Crystal; Space group; experiment; Method; Remark; ΔEf [eV/atom]
SrCa2In2As4; C2/m; -; SOGGA11; -; -0.88
tetragonal MgAg2GeS4; I-42m; -; TM; -; -0.51
monoclinic ordered InGaTe0.5S2.5; Cm; -; rVV10; -; -0.64
tetragonal YInCu; I4mm; -; optB88-vdW; -; -0.23
monoclinic SnTiO3; P21/m; -; LDA; doubtful: it includes the strain energy of another functional's geometry; -2.61
gamma-InSe; R3m; formation enthalpy = -118 kJ/mol (rhombohedral, 298 K); rVV10; -; -0.48
tetragonal Sc2ZrIn; P4/mmm; -; mBEEF; -; -0.31
tetragonal YAu3P; I4mm; -; PET-OMAD-S (machine-learned potential); -; -0.55
cubic RhIn2; Fm-3m; -; r2SCAN; -; -0.40
cubic RbVCl6; F-43m; -; MS2; doubtful: it includes the strain energy of another functional's geometry; -1.35
hexagonal HfNbCAl; P63mc; -; OFR2; doubtful: it includes the strain energy of another functional's geometry; -0.71
TaGe; Cmcm; -; LDA; doubtful: it includes the strain energy of another functional's geometry; -0.12
hexagonal ordered Sc1.5Ga0.5YN3; P-6m2; -; vdW-DF2; doubtful: it includes the strain energy of another functional's geometry; -1.69
tetragonal Cd2GeTe4; I-4; -; PBEsol; -; -0.21
tetragonal Zr3MoPt2; P4/mmm; -; PBEsol; -; -0.68
orthorhombic IrAg5; Cmmm; -; PBEsol; -; 0.27
tetragonal ScPd4InGa2; P4/mmm; -; HSE06; -; -0.86
tetragonal WO3; P4/nmm; WO3 (P21/c): formation enthalpy = -194 kcal/mol, or -2.1 eV/atom (298 K); r2SCAN+rVV10; -; -2.32
α-RbN3; I4/mcm; formation enthalpy = -0.42 kJ/mol (298 K); PET-MAD-S 1.6 (machine-learned potential); -; -0.23
tetragonal Pt6InSi; P4/mmm; -; r2SCAN; -; -0.40
trigonal TaTi4CN4; P3m1; -; mBEEF; doubtful: it includes the strain energy of another functional's geometry; -1.18
rhombohedral Ca2Pd3Au; R-3m; -; PBEsol; -; -0.71
tetragonal AgCuAl2S4; I-42m; -; r2SCAN; -; -0.92
sodalite-type Ca4Al6O13; -; -; MACE-MPA-0 (machine-learned potential); -; -3.20
trigonal ordered Ba0.5Sr0.5CdZn; P-3m1; -; r2SCAN; -; -0.28
rhombohedral FeAsF6; R-3; -; LDA; "not the ground state; doubtful: it includes the strain energy of another functional's geometry"; -2.17
cubic MgYAu4; F-43m; -; BEEF-vdW; -; -0.44
tetragonal Fr2AsOCl5; I4mm; -; r2SCAN; -; -1.39
tetragonal Cs2NaTaSe4; I-42m; -; TM; -; -1.11
orthorhombic SbInO3; Pna21; -; HSE06; doubtful: it includes the strain energy of another functional's geometry; -1.34
SrCaIr4Ge4; Cmmm; -; MS-PBEl; -; -0.65
cubic Ca6SnO8; Fm-3m; -; r2SCAN+D3(BJ); -; -3.08